Computed values

rhombohedral ordered Sn0.5Ge0.5Te (space group R3m), temperature: 300, bands: hse06, carriers: electrons, doping: 19; r2SCAN's bands fitted to HSE06's (with spin-orbit coupling); band gap of the bands used, in HSE06 with spin-orbit coupling: 0.40 eV
K2PbUO6 (space group Fm-3m), temperature: 900, bands: hse06, carriers: electrons, doping: 19; r2SCAN's bands fitted to HSE06's (with spin-orbit coupling); band gap of the bands used, in HSE06 with spin-orbit coupling: 2.83 eV